CH3CH(CH2)OH adsorbate on Ir(111) / rev-vdW-DF2 / net Bader charge on the adsorbate: -0.04 e / work function change on adsorption (one adsorbate per 1.03 nm²): -1.04 eV / highest harmonic wavenumber of the adsorbate: 3515 cm-1